Within r²SCAN, orthorhombic intermetallic Pt<sub>5</sub>Ag<sub>3</sub> [Amm2] is found to have an elastic modulus c<sub>44</sub> of 74.4 GPa, an elastic modulus c<sub>55</sub> of 36.6 GPa and an elastic modulus c<sub>66</sub> of 80.1 GPa. Within r²SCAN, monazite-type TbPO<sub>4</sub> is found to have an elastic modulus c<sub>46</sub> of -13.6 GPa. orthorhombic C<sub>4</sub>H<sub>6</sub>MnO<sub>5</sub> [Pna2<sub>1</sub>] was studied in r²SCAN+U+rVV10, where its elastic modulus c<sub>11</sub> equals 47.5 GPa, its elastic modulus c<sub>12</sub> equals 19.2 GPa, its elastic modulus c<sub>13</sub> equals 21.2 GPa, its elastic modulus c<sub>22</sub> equals 39.5 GPa, its elastic modulus c<sub>23</sub> equals 36.0 GPa and its elastic modulus c<sub>33</sub> equals 40.1 GPa. tetragonal ordered Zr<sub>0.5</sub>Ti<sub>0.5</sub>O<sub>2</sub> [I4<sub>1</sub>/a] was studied in r²SCAN (remark: elastically unstable), where its elastic modulus c<sub>16</sub> equals 60.2 GPa.